Simulation summary

| compound | method | remark | lattice thermal conductivity anisotropy κ_max/κ_min at 300 K (r2SCAN+U) | lowest directional κL at 300 K (r²SCAN+U) [W m-1 K-1] | average lattice thermal conductivity at 300 K from the Boltzmann transport equation with r2SCAN+U [W m-1 K-1] |
|---|---|---|---|---|---|
| pyrophanite (manganese titanate) | Boltzmann equation in r2SCAN+U | without scattering by spins | 1.2 | 7.23 | 8.19 |